Computed values

clean (0001) surface of ruthenium in comparison with amorphous SiO₂ bearing 4.1 OH per square nanometer, initial uptake of MoCl5 after the inhibitor bis(dimethylamino)dimethylsilane (100 Pa; a full layer wherever it stays), precursor at 10 Pa by transition-state theory on r2SCAN+rVV10 (no better than guessing on published processes) (remark: this method missed its lab check on sticking probabilities; first steps on ideal surfaces, not a film's selectivity; one patch of a glass that a learned potential made; the slab has a lower form; this approach missed its lab check on selectivity; uptake on Ru(0001) is rough) => log10 of the Ru(0001)/SiO₂ uptake rate ratio at 250 °C 6.8